Simulation summary

- Sc5Pd4Au in P4/mmm, neutral Sc vacancy (site 2 of 3), 40-atom cell, from the pure elements: r2SCAN-L (remark: doubtful: it includes the strain energy of another functional's geometry) formation energy E_f 2.13 eV
- V2Ru3Ir3 in Pm, #6, neutral Ru antisite on the vanadium site (Ru_V) (site 1 of 2), pure-element reservoirs, 32-atom supercell: r²SCAN formation energy E_f 0.78 eV
- Ti12InSn3 in Pmmm, #47, neutral Ti monovacancy (V_Ti) (site 4 of 5), pure-element reservoirs, 32-atom supercell: WC (remark: doubtful: it includes the strain energy of another functional's geometry) formation energy E_f 1.90 eV
- MgCdZn6S8 in P-42m, #111, neutral Zn monovacancy (V_Zn) (site 3 of 3), pure-element reservoirs, 32-atom supercell: SCAN+rVV10 (remark: doubtful: it includes the strain energy of another functional's geometry) formation energy E_f 4.57 eV